Computed values

LDA run on H4GeNI3 (R3) (remark: doubtful: it relaxed to a cell whose proportions differ from the given one's by over 8%) finished: E_form = -0.67 eV/atom
PET-OMAD-S (machine-learned potential) run on B2SbAs (Cm) finished: volume = 15.7 A^3/atom
r2SCAN run on hexagonal CsCdCO3F (P-6m2) (remark: doubtful) finished: directionally averaged hole effective mass (harmonic mean) = 5.195 m0
MS1 run on cubic TiFe2Ga (Fm-3m), biaxial ε∥ = +1.5%, (001) plane finished: magnetic moment per atom = 0.24 μB/atom
r2SCAN run on cubic Mn3Ir (Pm-3m) (remark: doubtful) finished: N(E) within ~0.2 eV of EF = 0.905 states/eV per atom
PBEsol run on trigonal NpH3 (P-3m1) finished: unit cell dimension a = 3.612 Å, cell length c = 6.497 Å, crystallographic density Dx = 10.86 g cm⁻³, mean distance to the closest neighbouring atom = 2.068 Å, shortest H nearest-neighbour distance = 2.016 Å, maximum distance from H to its first-shell neighbors = 2.487 Å; vs experiment: NpH3 (P-3c1): density 9.64 g/cm³ (298 K)
PBEsol+DMFT run on orthorhombic Mn4Pt2CuAg (C222), biaxial ε∥ = +1%, (001) plane finished: largest long-lived d-shell local moment in the paramagnetic state = 3.721 μB, largest instantaneous d-shell magnetic moment = 3.845 μB
GW (G₀W₀@PBE) run on cubic MnFe (Pm-3m) finished: N(E) within ~0.2 eV of EF = 1.047 states/eV per atom, spin polarization P close to the Fermi level = 55.59 %
PBEsol run on trigonal SrFeCr2O8 (P-3m1) finished: volume = 14.0 A^3/atom
MACE-MPA-0 (machine-learned potential) run on monoclinic HfTa2CrC4 (C2/m) (remark: without LO-TO splitting) finished: maximum zone-center phonon frequency (no LO-TO splitting) = 712 cm⁻¹
r2SCAN run on tetragonal CoPt2 (I4/mmm), biaxial ε∥ = +2%, (001) plane finished: calculated band-gap energy = 0.00 eV
PBEsol+SOC run on tetragonal CrPt4 (I4/m) (remark: not the ground state) finished: N(E) within ~0.2 eV of EF = 1.401 states/eV per atom, largest atomic spin magnetic moment = 2.397 μB, largest single-atom μ_orb (magnitude) = 0.163 μB